Simulation summary

crystal & system & theory & remark & result \\
\hline
Si(100)-(2×1) passivated with one Br per dimer atom (two per dimer) & etch step (*Si)2(*SiBr)SiBr + HBr(g) → (*Si)(*SiBr)SiBr2 + *SiH (HBr breaking the Si-Si back bond), 1.18 nm² cell & r2SCAN+rVV10 & this method missed its lab check on barriers; a higher saddle may lie on the way; other bonds change too; the product probably lies well above its usual form & reverse activation energy 0.89 eV \\
fluorinated monoclinic ZrO2(-111), with 18.0 F per nm² & etch step *ZrF4 + HCl(g) → *ZrF4-Cl + H (on 1 O) (HCl splitting its H-Cl bond), at a site with one Zr that starts bonded to O at 1.97, O at 1.99, O at 2.24, F at 2.02, F at 2.07, F at 2.16 and F at 2.36 Å, 1.33 nm² cell & r2SCAN+rVV10 & the surface is metastable, as it has a lower form & energy of the highest occupied state of the initial slab, referenced to vacuum -9.62 eV; vacuum-aligned LUMO level of the starting slab -4.91 eV \\
post-reactive complex in the gas-phase abstraction reaction of NbF5 with CH3 to give NbF4 and CH3F & doublet & PW6B95-D3(BJ)//ωB97X-D3(BJ) & not checked against measurements & enthalpy relative to the separated reactants at 298 K 2.3 kJ mol⁻¹ \\
amorphous Si3N4 film surface with NH2 and NH site densities of 4.3 and 4.3 nm⁻², respectively & reaction N-H* + Hf(MeCp)2Me(OMe) → N-Hf(MeCp)2Me* + MeOH (Hf(MeCp)2Me(OMe) = methoxo(methyl)bis(methylcyclopentadienyl)hafnium), 1.16 nm² cell, gas at 10 Pa & transition-state theory on HSE06-D3(BJ)//r2SCAN+rVV10 & r2SCAN+rVV10 missed its lab check on sticking probabilities; its edge-sharing tetrahedra may be unusually reactive; one patch of a glass that a learned potential made; the slab has a lower form & base-10 logarithm of the per-site net rate in s⁻¹ at 150 °C, assuming no competing reactions -2.4; base-10 logarithm of the per-site net rate in s⁻¹ at 250 °C, assuming no competing reactions -2.9; base-10 logarithm of the per-site net rate in s⁻¹ at 350 °C, assuming no competing reactions -3.3; base-10 logarithm of the per-site net rate in s⁻¹ at 450 °C, assuming no competing reactions -3.5 \\